DFT results

When a Fe6PtNi2(1 0 0) slab (C2/m) (10.5 Å film) is calculated with DFT (r2SCAN), the density of electronic states g(E) within roughly 0.2 eV on either side of the Fermi level is 0.677 states/eV per atom, the spin polarization near the Fermi level is -57.99 % and the maximum local spin moment is 3.219 μ_B.
When the (11-20) surface of AgCu3Al3 (R3m) (6.9 Å film) is calculated with hybrid DFT (HSE06), the density of electronic states g(E) within roughly 0.2 eV on either side of the Fermi level is 0.289 states/eV per atom.
When a Mg2PtPd3(0 1 0) slab (Cmmm) (12.1 Å film) is calculated with HSEsol (remark: doubtful), the density of electronic states g(E) within roughly 0.2 eV on either side of the Fermi level is 0.305 states/eV per atom.
We ran hybrid DFT (HSE06) on a (001) film of Ca4PtAu (about 11 Å thick (on the ordered crystal's own axes), with Eu for the outermost Ca) and found that its density of electronic states g(E) within roughly 0.2 eV on either side of the Fermi level is 0.512 states/eV per atom, its spin polarization near the Fermi level is 6.24 % and its maximum local spin moment is 6.976 μ_B.
We ran r2SCAN+D3(BJ)+SOC on a Nb2Ir2In(1 0 0) slab (P4/mbm) (7.7 Å film) and found that its density of electronic states g(E) within roughly 0.2 eV on either side of the Fermi level is 0.797 states/eV per atom.
We ran hybrid DFT (HSE06) on Hf2BN (Cmcm) and found that its density of electronic states g(E) within roughly 0.2 eV on either side of the Fermi level is 0.231 states/eV per atom.
When an YScIrNi(1 1 0) slab (F-43m) (11.6 Å film) is calculated with HISS, the density of electronic states g(E) within roughly 0.2 eV on either side of the Fermi level is 0.457 states/eV per atom.
We ran DFT (LDA) on a Ti3Cu2(1 1 0) slab (I4/mmm) (4.3 Å film) and found that its density of electronic states g(E) within roughly 0.2 eV on either side of the Fermi level is 1.043 states/eV per atom.
When Heusler NbNi2Sn is calculated with DFT (r2SCAN), the density of electronic states g(E) within roughly 0.2 eV on either side of the Fermi level is 0.510 states/eV per atom and the average Fermi velocity is 4.175 10⁵ m/s.
When the (100) surface of MnAl (Pmma) (21.3 Å film) is calculated with hybrid DFT (HSE06), the density of electronic states g(E) within roughly 0.2 eV on either side of the Fermi level is 0.395 states/eV per atom, the spin polarization near the Fermi level is -30.86 % and the maximum local spin moment is 3.893 μ_B.
When a Pt3Cu(11-20) slab (R-3m) (8.2 Å film) is calculated with hybrid DFT (HSE06), the density of electronic states g(E) within roughly 0.2 eV on either side of the Fermi level is 0.771 states/eV per atom.
When the (11-20) surface of Co5Pd (P-3m1) (7.6 Å film) is calculated with HISS (remark: doubtful: the cells may be in different spin or electronic states, so their differences needn't come from the stated change), the density of electronic states g(E) within roughly 0.2 eV on either side of the Fermi level is 0.145 states/eV per atom, the spin polarization near the Fermi level is 53.97 % and the maximum local spin moment is 2.398 μ_B.
When a Mg2TiAu3(1 0 1) slab (P4/mmm) (12.1 Å film) is calculated with r2SCAN+D3(BJ)-ATM, the density of electronic states g(E) within roughly 0.2 eV on either side of the Fermi level is 0.530 states/eV per atom, the spin polarization near the Fermi level is 16.99 % and the maximum local spin moment is 1.057 μ_B.
When a CaLa2Ni4Ga2(1 1 0) slab (C2/m) (7.6 Å film) is calculated with DFT-PBEsol, the density of electronic states g(E) within roughly 0.2 eV on either side of the Fermi level is 0.765 states/eV per atom.
We ran DFT (r2SCAN) on a (110) thin film of SrMgLaIn (about 14 Å thick, with Pb for the outermost In) and found that its density of electronic states g(E) within roughly 0.2 eV on either side of the Fermi level is 0.731 states/eV per atom.
We ran DFT (r2SCAN) on a NiAu6Cu5(0 0 1) slab (Immm) (17.9 Å film) and found that its density of electronic states g(E) within roughly 0.2 eV on either side of the Fermi level is 0.332 states/eV per atom.
When a VMoSi(10-10) slab (P-62m) (5.7 Å film) is calculated with DFT-PBEsol, the density of electronic states g(E) within roughly 0.2 eV on either side of the Fermi level is 0.878 states/eV per atom.
When a FePtCu2(1 1 0) slab (P4mm) (5.7 Å film) is calculated with hybrid DFT (HSE06), the density of electronic states g(E) within roughly 0.2 eV on either side of the Fermi level is 0.344 states/eV per atom, the spin polarization near the Fermi level is -20.56 % and the maximum local spin moment is 3.526 μ_B.
We ran TM on the (110) surface of ScAuAg (I4mm) (9.9 Å film) and found that its density of electronic states g(E) within roughly 0.2 eV on either side of the Fermi level is 0.602 states/eV per atom.
We ran rev-vdW-DF2 on the (001) surface of Sb5Se8 (F-43m) (17.5 Å film) (remark: doubtful: the cells may differ in a second way, such as a distortion that only some of them made, so their differences needn't come from the stated change) and found that its density of electronic states g(E) within roughly 0.2 eV on either side of the Fermi level is 0.225 states/eV per atom.
We ran hybrid DFT (HSE06) on a Fe5Ni(0 1 0) slab (C2/m) (3.6 Å film) (remark: not the ground state) and found that its density of electronic states g(E) within roughly 0.2 eV on either side of the Fermi level is 0.217 states/eV per atom, its spin polarization near the Fermi level is 3.65 % and its maximum local spin moment is 3.244 μ_B.
When the (001) surface of YIrGa (Pnma) (11.5 Å film) is calculated with DFT (LDA), the density of electronic states g(E) within roughly 0.2 eV on either side of the Fermi level is 0.654 states/eV per atom.
We ran DFT (r2SCAN) on the (110) surface of V4Fe5Al (P4/mmm) (4.0 Å film) (remark: doubtful) and found that its density of electronic states g(E) within roughly 0.2 eV on either side of the Fermi level is 0.650 states/eV per atom, its spin polarization near the Fermi level is -15.70 % and its maximum local spin moment is 2.648 μ_B.
When the (10-11) surface of Ti (P6/mmm) (20.5 Å film) is calculated with DFT (LDA), the density of electronic states g(E) within roughly 0.2 eV on either side of the Fermi level is 1.262 states/eV per atom.